Task: estimate the r2SCAN result for AlGaAs2 (space group No. 123).
Answer: density of states within about 0.4 eV of the Fermi energy 0.454 states/eV per atom